Ru in P63/mmc, Mn-N pair (Mn on Ru's site and interstitial N), 96-site supercell by PBEsol on rescaled r²SCAN geometries (remark: not checked against measurements; the functionals find different magnetic states; only an order of magnitude, with no vibrational entropy) => log10 of the equilibrium pairing constant (the pairs' concentration over the product of the lone atoms', all per host atom, in dilute solution at 100 °C) 8.7, log10 of the equilibrium pairing constant (the pairs' concentration over the product of the lone atoms', all per host atom, in dilute solution at 400 °C) 5.2
rhodium in Fm-3m, Ti_Rh-N_i pair, 108 atoms in the defect-free supercell by RPBE on rescaled r²SCAN geometries (remark: not checked against measurements; the interaction reaches far, so further shells and periodic images may matter; only an order of magnitude, with no vibrational entropy) => log10 of the equilibrium pairing constant (the pairs' concentration over the product of the lone atoms', all per host atom, in dilute solution at 100 °C) 5.6, log10 of the equilibrium pairing constant (the pairs' concentration over the product of the lone atoms', all per host atom, in dilute solution at 400 °C) 3.5